{"compound": "reaction [TiO(C2H5NO2)(H2O)4]²⁺ ⇌ [Ti(C2H5NO2)(OH)3(H2O)2]⁺ + H⁺ in aqueous solution", "system": "ligand, in any protonation state: glycinate", "method": "LC-ωPBE-D3(BJ)/SMD//B3LYP-D4 with no outer waters and a literature proton hydration energy", "remark": "the same calculation in ωB97M-V/SMD missed its lab check; the method's mean absolute error on like measurements is 4.1 log units", "acidity constant pK_a at 25 °C": -0.7}